Simulation summary

formula  space group  case  functional  remark  result
SiO2 (amorphous, surface OH: 4.1 nm⁻²)  -  band of the antisymmetric C-H stretch of CH3 bonded to Si (4 modes per cell) at the reacting site after the step O-H* + SiMe3(OMe) → O-SiMe2(OMe)* + CH4, computational cell 1.5 nm² in area  r²SCAN+rVV10  not checked against measurements; one small patch, and a learned potential made the glass; the product may have lower forms  infrared intensity per cell for polarization perpendicular to the surface 4.4 km/mol
CH3CH(CH3)OH on Cl/Mo(110) at an Cl precoverage of 8.0 atoms/nm²  -  slab area 1.12 × 10⁻¹⁴ cm² per cell  rev-vdW-DF2  the layer rearranges into a higher form than its reference, and a lower one may exist  net adsorbate charge (Bader partitioning of the electron density) 0.04 e; work-function difference between the surface with and without the adsorbate -0.35 eV; highest harmonic vibrational frequency of the adsorbate 3099 1/cm
Mo(PF3) on Si-terminated Mo5Si3(110)  -  -  rev-vdW-DF2  this method missed its lab check; a ligand is bound by another atom than usual  formation energy ΔEf with respect to solid molybdenum and gaseous HF, PH3 and H2 -1.35 eV
bare Al(111) surface  -  surface Al atom (bonded to 6 Al, and to C of the adsorbate; 0.6 Å above the adsorbate-free surface's top heavy atom) beside the adsorbed product of the step AlMe3 → AlMe2* + Me*, adsorption density 0.91 nm⁻²  r²SCAN on r²SCAN+rVV10 geometries  the product may have lower forms  ground-state partial charge on Al from Bader analysis 1.00 e; Bader charge of Al with the core hole (hole charge included) -0.24 e
LiF  Fm-3m  under uniaxial tension along [111], all other stress components relaxed  RPBE  past the first instability in r2SCAN  true stress σ at a tensile strain of 32.5% 27.7 GPa; true stress σ at a tensile strain of 35% 28.4 GPa; true stress σ at a tensile strain of 37.5% 29.0 GPa; true stress σ at a tensile strain of 40% 29.4 GPa; true stress σ at a tensile strain of 42.5% 29.7 GPa; true stress σ at a tensile strain of 45% 29.9 GPa
bilayer heterojunction with a PtS2 top layer and a polar CuInP2S6 bottom layer  -  √3×√3 supercell stacked on 1×1 with a 30° rotation, lattice mismatch taken up by the polar layer, whose dipole points towards the PtS2 on its side with Cu  rev-vdW-DF2  not checked against measurements; this method probably binds layers somewhat too strongly  interlayer BE 20.43 meV/Å^2
the reaction Cu(hfac)(vtms)* → Cu(CF3C(O)CC(CF3)O)(vtms)* + H* on Al-terminated θ-CuAl2(001) precovered with 5.5 C2H5 per nm²  -  1.83 nm² cell, hfac: hexafluoroacetylacetonate, vtms: vinyltrimethylsilane, SiC5H12  optB88-vdW//rev-vdW-DF2  the same calculation in rev-vdW-DF2 missed its lab check on clean surfaces' barriers; the surface itself rearranges; it may split as it lands; the layer rearranges into a higher form than its reference, and a lower one may exist  transition-state energy relative to the adsorbed reactant 3.27 eV
C2H2(ads) on Ir(100)  -  -  detailed balance with unit sticking on RPBE//rev-vdW-DF2  the same calculation in rev-vdW-DF2 missed its lab check on binding energies  common logarithm of the desorption rate coefficient k_des in s⁻¹ at 200 °C -13.8; common logarithm of the desorption rate coefficient k_des in s⁻¹ at 300 °C -8.4; common logarithm of the desorption rate coefficient k_des in s⁻¹ at 400 °C -4.6
GaN  -  Cd atom occupying a Ga lattice site paired with a Ga self-interstitial (Cd_Ga–Ga_i), charge +1, spin 1/2, about Cs symmetry, nucleus: N with 4 Ga at 1.94 to 1.95 Å, 5.01 Å from the atom with the most spin, mean of 2 alike  PBEsol on HSE06 geometries  this charge is never the stable one  isotropic ¹⁴N hfcc 5.89 MHz; ¹⁴N dipolar HFCC A_dip (A∥ = A_iso + 2A_dip) 0.46 MHz; quadrupolar coupling constant CQ for nitrogen-14 0.21 MHz; Voronoi spin population of the atom 0.011 electrons
bixbyite In2O3  Ia-3  Mg atom occupying an In lattice site paired with a Zr atom occupying an In lattice site (Mg_In–Zr_In), energetically preferred configuration in each charge state  HSE06  not checked against measurements  (+/0) level relative to the valence band maximum 0.40 eV; linear pressure coefficient of ε(+1/0) − E_VBM -9 meV/GPa; pressure coefficient of the (+1/0) transition level relative to the conduction band, as depth below the CBM 46 meV/GPa
MgO  -  F atom occupying an O lattice site paired with a Ga atom occupying a Mg lattice site (F_O–Ga_Mg), charge +1, spin 1/2, about C4v symmetry, nucleus: F with 5 Mg at 1.95 to 2.21 Å, part of the defect, 2.55 Å from the atom with the most spin  PBEsol on HSE06 geometries  this charge is never the stable one; in a test radical the isotropic part was over 25% off the all-electron value  ¹⁹F isotropic hyperfine interaction A_iso 935 MHz; anisotropic hf coupling A_aniso of ¹⁹F (A∥ = A_iso + 2A_aniso) 66.3 MHz
NiCl2(10-14)  -  ligand transfer Cl* + Zn(CH3)2 → CH3* + ZnCl(CH3), which hands CH3 to a top Ni atom (originally bonded to 5 Cl), 1.44 nm² cell  r²SCAN+rVV10  its electronic state is in doubt; the product has a lower form  zero-point energy correction to the reaction energy, from separated reactants to separated products 0.00 eV